rev-vdW-DF2 run on Ir(hfac)(CO)2 adsorbed on Ir(111) precovered with 15.5 Zn per nm², 1.61 nm² cell, hfac: hexafluoroacetylacetonate finished: shortest bond from adsorbate Ir to surface Zn = 2.87 Å, shortest bond from adsorbate O to surface Zn = 2.06 Å, longest Ir-C bond length within the adsorbate = 2.16 Å, longest C-O bond length within the adsorbate = 1.49 Å, Ir-O bond length within the adsorbate = 2.09 Å, longest C-C bond length within the adsorbate = 1.53 Å